Computed values

Compound  System  Method  Remark  Gibbs free energy of reaction at 25 °C [kJ/mol]
conversion of CH3C(O)OOH and GeF3(SiH3) to CH3COOH and GeF3(OSiH3) in an aqueous medium  undissociated species, c = 1 mol/L, pure H2O as implicit solvent only  r2SCAN-D4/SMD//B3LYP-D4  checked against only a few measurements  -390.5
the aqueous reaction H2O2 + GeF3(GeH3) → H2O + GeF3(OGeH3)  undissociated molecules at 1 mol/L in pure water, no explicit solvent  DLPNO-CCSD(T)/CBS//B3LYP-D4 plus ωB97M-V/SMD solvation  checked against only a few measurements  -340.9
reaction between SiF(OSiH3)3 and H2SO4 in aqueous solution giving SiF(OSiH3)2(OS(O)2(OH)) and SiH3(OH)  undissociated species, c = 1 mol/L, pure H2O as implicit solvent only  DLPNO-CCSD(T)/CBS//B3LYP-D4 plus ωB97M-V/SMD solvation  checked against only a few measurements  32.9
aqueous reaction H3PO4 + Ga(OH)2(NHGa(OH)2(H2O))(H2O) → P(O)(OH)2(OGa(OH)2(H2O)) + Ga(OH)2(NH2)(H2O)  undissociated species, c = 1 mol/L, pure H2O as implicit solvent only  r2SCAN-D4/SMD//B3LYP-D4  checked against only a few measurements  -45.5
conversion of CH3C(O)OOH and Si(OH)(NH2)(SiH3)2 to CH3COOH and Si(OH)(NH2)(SiH3)(OSiH3) in an aqueous medium  undissociated species, c = 1 mol/L, pure H2O as implicit solvent only  r2SCAN-D4/SMD//B3LYP-D4  checked against only a few measurements  -523.5
conversion of H2O and GaCl2(AsH2)(H2O) to AsH3 and GaCl2(OH)(H2O) in an aqueous medium  undissociated species, c = 1 mol/L, pure H2O as implicit solvent only  DLPNO-CCSD(T)/CBS//B3LYP-D4 plus ωB97M-V/SMD solvation  checked against only a few measurements  4.1
conversion of SiH(OH)(CH3)(SiH3) and H2O2 to Si(OH)2(CH3)(SiH3) and H2O in an aqueous medium  undissociated species, c = 1 mol/L, pure H2O as implicit solvent only  DLPNO-CCSD(T)/CBS//B3LYP-D4 plus ωB97M-V/SMD solvation  checked against only a few measurements  -452.4
conversion of H2O and SiH(GeH3)(SiH3)2 to SiH(OH)(SiH3)2 and GeH4 in an aqueous medium  undissociated species, c = 1 mol/L, pure H2O as implicit solvent only  PBE0-D3(BJ)/SMD//B3LYP-D4  checked against only a few measurements  -28.9
aqueous transformation of the reactants HF and Y(OH)2(OHf(OH)3)(H2O) into the products HfF(OH)3 and Y(OH)3(H2O)  undissociated species, c = 1 mol/L, pure H2O as implicit solvent only  LC-ωPBE-D3(BJ)/SMD//B3LYP-D4  checked against only a few measurements; the continuum hydrates HF too weakly  -46.3
conversion of HF and Si(OH)2(NH2)2 to NH3 and SiF(OH)2(NH2) in an aqueous medium  undissociated species, c = 1 mol/L, pure H2O as implicit solvent only  LC-ωPBE-D3(BJ)/SMD//B3LYP-D4  checked against only a few measurements; the continuum hydrates HF too weakly  -82.2
the aqueous reaction Si(CH3)(NH2)2(NHSiH3) + H3PO4 → Si(CH3)(NH2)2(OP(O)(OH)2) + SiH3(NH2)  undissociated molecules at 1 mol/L in pure water, no explicit solvent  ωB97M-V/C-PCM//B3LYP-D4  checked against only a few measurements  -67.0
conversion of H2O2 and Si(OH)4 to H2O and Si(OH)3(OOH) in an aqueous medium  undissociated species, c = 1 mol/L, pure H2O as implicit solvent only  DLPNO-CCSD(T)/CBS//B3LYP-D4 plus ωB97M-V/SMD solvation  checked against only a few measurements  22.7